Calculated properties

| formula | symmetry | theory | magnetic moment per atom [μB/atom] |
|---|---|---|---|
| Fe2Pt6Au | C2/m | DFT (r2SCAN) | 0.95 |
| Ni4Pt5Zn | P4/mmm | DFT (r2SCAN) | 0.52 |
| argentic fluoride | Pbcn | r2SCAN+rVV10 | 0.00 |
| HfTiZnAl | P4mm | DFT (r2SCAN) | 0.27 |
| potassium tetrafluoroargentate(II) | P21/c | DFT (r2SCAN) | 0.14 |
| MgIrNbO6 | P42nm | DFT (r2SCAN) | 0.00 |
| C8H24Ge4MnN2S10 | I-4 | r2SCAN+rVV10 | 0.00 |
| antiperovskite Mn3CuN | Pm-3m | DFT (r2SCAN) | 2.14 |
| RaCr2(P2O7)2 | P-1 | r2SCAN+U | 0.00 |
| CdNi2AsO6 | P1 | r2SCAN+U | 0.00 |
| Sc2Ti2C3 | C2/m | DFT (r2SCAN) | 0.04 |
| TlInPuCl6 | Pc | r2SCAN+U | 0.44 |
| Ba4Mn3HfO12 | R-3m | r2SCAN+U | 0.00 |
| Cs2MgZn3F12 | R-3m | DFT (r2SCAN) | 0.11 |
| ordered Hf0.5Zr0.5Co | P4/mmm | DFT (r2SCAN) | 0.49 |
| ScMgTi | P4/nmm | DFT (r2SCAN) | 0.00 |
| CaCu3MnRu3O12 | R-3 | r2SCAN+U | 0.00 |
| RbCdFe2Br8 | C2/m | r2SCAN+U+rVV10 | 0.75 |
| CuMnP2Se6 | C2 | r2SCAN+rVV10 | 0.40 |
| GdAlH6 | R-3m | DFT (r2SCAN) | 0.00 |
| Cs2YNpSe4 | P2/m | r2SCAN+rVV10 | 0.00 |
| NaLa6FeI12 | R-3 | r2SCAN+rVV10 | 0.00 |
| ScNbCoRu | F-43m | DFT (r2SCAN) | 0.28 |
| RaLa2FeS5 | I4/mcm | DFT (r2SCAN) | 0.00 |